compound; symmetry; case; functional; remark; result
beta-SiC; -; Ga_C, charge -1, no free-carrier scattering, 1e20 defects/cm³; HSE06 (partly with r2SCAN force constants) + T-matrix and Boltzmann transport; "the same calculation in r2SCAN missed its lab check on dopants that give free carriers; may not be converged in the phonon mesh"; phonon thermal conductivity at 300 K with the defect's mass mismatch but unchanged force constants 251 W/(m K)
BN; F-43m; Sb on B's site, charge +1, 1 unpaired electron, no free-carrier scattering, 1e20 defects/cm³; PBEsol (partly with r2SCAN force constants) + T-matrix and Boltzmann transport; "the same calculation in r2SCAN missed its lab check on dopants that give free carriers; the defect's scattering is probably a little low; leaves out scattering by the defect's spin or reorientation; from a small supercell, whose images affect the defect strongly"; κL (300 K, defect IFC perturbation only) 338 W/(m K)
wurtzite AlN; #186; S_N, charge +1, no free-carrier scattering, 1e20 defects/cm³; PBEsol (partly with r2SCAN force constants) + T-matrix and Boltzmann transport; "the same calculation in r2SCAN missed its lab check on dopants that give free carriers; the defect's scattering is probably a little low"; "lattice thermal conductivity perpendicular to the c axis at 300 K 176 W/(m K); κph(300 K) along c 166 W/(m K)"
zincblende Ge0.5Si0.5; -; Re_Si, ordered model, charge -1, no free-carrier scattering; PBEsol (partly with r2SCAN force constants) + T-matrix and Boltzmann transport; "the same calculation in r2SCAN missed its lab check on dopants that give free carriers; the real, disordered material conducts heat much less well"; "lattice contribution to the thermal conductivity at 300 K with 1 × 10¹⁷ defects per cm³ 107 W/(m K); lattice thermal conductivity at 300 K for a defect concentration of 1 × 10¹⁸ cm⁻³ 96.4 W/(m K); lattice thermal conductivity κl (300 K, 1e19 defects/cm³) 71.0 W/(m K); lattice thermal conductivity κL (300 K, 1e20 defects/cm³) 35.7 W/(m K); phonon heat conductivity for 1 × 10²¹ defects per cubic centimeter at 300 K 12.4 W/(m K)"
rocksalt MgO; -; As_Mg, charge +1, no free-carrier scattering, 1e20 defects/cm³; r2SCAN + T-matrix and Boltzmann transport; this method missed its lab check on dopants that give free carriers; phonon thermal conductivity at 300 K with the defect's mass mismatch but unchanged force constants 45.2 W/(m K)
alpha-GaN; -; Hf_Ga, charge +1, no free-carrier scattering, averaged over directions; r2SCAN + T-matrix and Boltzmann transport; "this method missed its lab check on dopants that give free carriers; the defect's scattering is probably a little low"; "lattice contribution to the thermal conductivity at 300 K with 1 × 10¹⁷ defects per cm³ 240 W/(m K); lattice thermal conductivity at 300 K for a defect concentration of 1 × 10¹⁸ cm⁻³ 234 W/(m K); lattice thermal conductivity κl (300 K, 1e19 defects/cm³) 198 W/(m K); lattice thermal conductivity κL (300 K, 1e20 defects/cm³) 106 W/(m K); phonon heat conductivity for 1 × 10²¹ defects per cubic centimeter at 300 K 34.1 W/(m K)"
zincblende InP; -; Au_In, neutral, 2 unpaired electrons, 1e20 defects/cm³; PBEsol (partly with r2SCAN force constants) + T-matrix and Boltzmann transport; "the same calculation in r2SCAN missed its lab check; leaves out scattering by the defect's spin or reorientation; from a small supercell, whose images affect the defect strongly; sensitive to a small gap between the defect's levels"; "lattice contribution to thermal conductivity at 300 K including boundary scattering with Lb = 20 nm 3.04 W/(m K); lattice contribution to thermal conductivity at 300 K including boundary scattering with Lb = 100 nm 5.52 W/(m K); lattice contribution to thermal conductivity at 300 K including boundary scattering with Lb = 1000 nm 8.51 W/(m K)"
zinc-blende GaAs; F-43m; Al on Ga's site, neutral; r2SCAN + T-matrix and Boltzmann transport; this method missed its lab check; "lattice contribution to the thermal conductivity at 300 K with 1 × 10¹⁷ defects per cm³ 42.6 W/(m K); lattice thermal conductivity at 300 K for a defect concentration of 1 × 10¹⁸ cm⁻³ 42.5 W/(m K); lattice thermal conductivity κl (300 K, 1e19 defects/cm³) 41.8 W/(m K); lattice thermal conductivity κL (300 K, 1e20 defects/cm³) 36.7 W/(m K); phonon heat conductivity for 1 × 10²¹ defects per cubic centimeter at 300 K 22.7 W/(m K)"
wurtzite BeO; #186; vacancy on the Be sublattice, charge -2, no free-carrier scattering, averaged over directions; r2SCAN + T-matrix and Boltzmann transport; "this method missed its lab check on dopants that give free carriers; the defect's scattering is probably a little low; a lower structure may have been missed; this charge state may not be the stable one"; "lattice contribution to the thermal conductivity at 300 K with 1 × 10¹⁷ defects per cm³ 353 W/(m K); lattice thermal conductivity at 300 K for a defect concentration of 1 × 10¹⁸ cm⁻³ 349 W/(m K); lattice thermal conductivity κl (300 K, 1e19 defects/cm³) 312 W/(m K); lattice thermal conductivity κL (300 K, 1e20 defects/cm³) 178 W/(m K); phonon heat conductivity for 1 × 10²¹ defects per cubic centimeter at 300 K 64.5 W/(m K)"
sapphire (Al2O3); -; Ni_Al, charge +1, no free-carrier scattering, 1e20 defects/cm³, averaged over directions; HSE06 (partly with r2SCAN force constants) + T-matrix and Boltzmann transport; "the same calculation in r2SCAN missed its lab check on dopants that give free carriers; the defect's scattering is probably a little low"; κL (300 K, defect IFC perturbation only) 35.6 W/(m K)
cubic diamond (C); -; Ge_C, neutral, 1e20 defects/cm³; PBEsol (partly with r2SCAN force constants) + T-matrix and Boltzmann transport; the same calculation in r2SCAN missed its lab check; "phonon thermal conductivity at 300 K with the defect's mass mismatch but unchanged force constants 609 W/(m K); κL (300 K, defect IFC perturbation only) 1180 W/(m K)"
β-Ga2O3; #12; B_Ga, tetrahedral Ga site, neutral, B relaxed off the site, 1e20 defects/cm³, axes b < c < a; HSE06 (partly with r2SCAN force constants) + T-matrix and Boltzmann transport; the same calculation in r2SCAN missed its lab check; "lattice thermal conductivity along the a axis at 300 K 10.9 W/(m K); phonon thermal conductivity in the b direction at 300 K 17.1 W/(m K); lattice thermal conductivity κL along c* at 300 K 14.3 W/(m K)"
diamond cubic Si; -; Co_Si, neutral, 1 unpaired electron; PBEsol (partly with r2SCAN force constants) + T-matrix and Boltzmann transport; "the same calculation in r2SCAN missed its lab check; leaves out scattering by the defect's spin or reorientation; rough, as its electronic state depends on the k-points"; "lattice contribution to the thermal conductivity at 300 K with 1 × 10¹⁷ defects per cm³ 129 W/(m K); lattice thermal conductivity at 300 K for a defect concentration of 1 × 10¹⁸ cm⁻³ 117 W/(m K); lattice thermal conductivity κl (300 K, 1e19 defects/cm³) 86.3 W/(m K); lattice thermal conductivity κL (300 K, 1e20 defects/cm³) 40.8 W/(m K)"
ZnInGaO4; R3m; Fe on In's site, ordered model, neutral, 5 unpaired electrons, 1e20 defects/cm³; HSE06 (partly with r2SCAN force constants) + T-matrix and Boltzmann transport; "the same calculation in r2SCAN missed its lab check; leaves out scattering by the defect's spin or reorientation; the real, disordered material conducts heat much less well"; "lattice thermal conductivity perpendicular to the c axis at 300 K 26.7 W/(m K); κph(300 K) along c 18.9 W/(m K)"
rutile GeO2; #136; Cl_O, charge +1, no free-carrier scattering, 1e20 defects/cm³, averaged over directions; r2SCAN + T-matrix and Boltzmann transport; "this method missed its lab check on dopants that give free carriers; rough, as an atom is too loosely held to be harmonic"; phonon thermal conductivity at 300 K with the defect's mass mismatch but unchanged force constants 51.8 W/(m K)
zincblende InAs; #216; Be_In, charge -1, no free-carrier scattering, 1e20 defects/cm³; HSE06 (partly with r2SCAN force constants) + T-matrix and Boltzmann transport; "the same calculation in r2SCAN missed its lab check on dopants that give free carriers; the defect's scattering is probably a little low"; κL (300 K, defect IFC perturbation only) 22.5 W/(m K)
cubic AlSb; -; Te_Sb, charge +1, no free-carrier scattering, 1e20 defects/cm³; PBEsol (partly with r2SCAN force constants) + T-matrix and Boltzmann transport; "the same calculation in r2SCAN missed its lab check on dopants that give free carriers; the defect's scattering is probably a little low"; "lattice contribution to thermal conductivity at 300 K including boundary scattering with Lb = 20 nm 4.65 W/(m K); lattice contribution to thermal conductivity at 300 K including boundary scattering with Lb = 100 nm 11.2 W/(m K); lattice contribution to thermal conductivity at 300 K including boundary scattering with Lb = 1000 nm 23.5 W/(m K)"
bixbyite In2O3; Ia-3; As on In's site, S6-symmetric In site, charge +2, no free-carrier scattering, 1e20 defects/cm³; HSE06 (partly with r2SCAN force constants) + T-matrix and Boltzmann transport; "the same calculation in r2SCAN missed its lab check on dopants that give free carriers; the defect's scattering is probably a little low"; κL (300 K, defect IFC perturbation only) 11.9 W/(m K)